formula, symmetry, case, method, polycrystalline P-wave velocity [km s⁻¹], polycrystalline shear wave velocity [km s⁻¹], elastic Debye temperature θ_D [K], expt.
YScPd₂, No. 225, -, PET-OMat-S (machine-learned potential), 4.222, 1.805, 223.6, -
ordered Sn₀.₄Ge₀.₆, No. 44, -, PBEsol, 4.145, 2.350, 257.8, -
Zr₃VO, No. 221, -, PET-OMat-S (machine-learned potential), 5.167, 2.511, 320.7, -
Cu₃PSe₄, No. 215, -, HSE06, 4.290, 2.194, 266.0, -
Ba₂Ca₄Sr₃Mg₃, No. 12, -, PBEsol, 3.356, 1.953, 187.1, -
Al₄N₃P, No. 6, -, PBEsol, 9.320, 5.194, 742.1, -
Pt₄TiGa₃Ge₄, No. 215, -, MACE-MPA-0 (machine-learned potential), 3.656, 1.549, 198.3, -
TiCo₄Au, No. 216, -, MACE-MPA-0 (machine-learned potential), 5.393, 2.701, 386.7, -
ordered Ba₀.₂₅Sr₀.₇₅Mg, No. 229, -, HSEsol, 3.746, 2.270, 223.6, -
NaLi₃Sr₂Se₄, No. 8, -, PBEsol, 4.276, 2.487, 285.5, -
VIrGe, F-43m, -, PET-OMAD-S (machine-learned potential), 4.946, 2.295, 304.6, -
Mo₂Al, No. 63, -, PBEsol, 6.304, 3.147, 425.0, -
TaNb₂W₂Mo, No. 65, -, PBEsol, 5.095, 2.488, 327.6, -
Sc₃CuO, No. 221, -, SevenNet-l3i5 (machine-learned potential), 5.736, 3.089, 406.1, -
In₄As₃Bi, No. 215, -, PBEsol, 3.600, 1.915, 203.9, -
YBi₃O₄Se₂, No. 38, -, PBEsol, 3.929, 2.061, 262.3, -
half-Heusler HfRhAs, -, -, PET-OMAD-S+D3(BJ) (machine-learned potential), 4.774, 2.305, 296.3, -
ordered BaS₀.₇₅Se₀.₂₅, No. 221, -, PET-MAD-S 1.6+D3(BJ) (machine-learned potential), 4.275, 2.508, 257.0, -
W₇Ir, No. 200, -, PBEsol, 5.196, 2.785, 370.5, -
ZrNbMoCu, No. 216, -, MACE-MPA-0 (machine-learned potential), 5.011, 2.264, 296.3, -
Ba9Te2Se, C2/m, -, r2SCAN, 2.239, 1.098, 95.07, -
γ-CuI, F-43m, at 0.5 GPa, PET-OMAD-S (machine-learned potential), 3.434, 1.575, 178.0, "CuI (F-43m) at ambient pressure: Debye temperature 180 K; CuI (zincblende, F-43m) at ambient pressure: longitudinal speed of sound 2.797 km/s (single crystal, 300 K, Hill average of single-crystal constants, ultrasonic pulse)"
HfTa₃Si₂, No. 42, -, PBEsol, 5.356, 3.137, 408.4, -
IrPtGe, No. 216, -, PET-OMat-S (machine-learned potential), 4.338, 2.117, 278.4, -
Ti₄Ir₃PtGe₄, No. 215, -, r2SCAN, 4.907, 2.232, 289.0, -
CuAgHgSnSe₂Te₂, No. 5, -, PBEsol, 3.331, 1.554, 170.9, -
ordered Hf₀.₇₅Ti₀.₂₅O₂, No. 215, -, PET-OMAD-S (machine-learned potential), 5.636, 2.292, 352.4, -
Al₃Ga₂P₃Se₃, No. 25, -, PBEsol, 5.118, 2.890, 340.7, -
Sr₃AlO, No. 221, -, PET-OMAD-S (machine-learned potential), 4.585, 2.759, 304.4, -
Y₂GeSi₂, No. 71, -, PBEsol, 5.646, 3.347, 406.4, -
D03 Mg₃La, -, -, PET-OMAD-S (machine-learned potential), 4.129, 2.263, 253.6, -
CoNi₄, No. 71, -, PBEsol, 6.432, 3.516, 535.0, -